Computed values

[DFT (PBEsol)] CoGe in Pnma, (100) surface, 10.7 Å film: electronic density of states near the Fermi level (within about 0.2 eV) = 0.845 states/eV per atom, spin polarization near the Fermi level = -25.93 %, largest atomic spin magnetic moment = 0.866 μ_B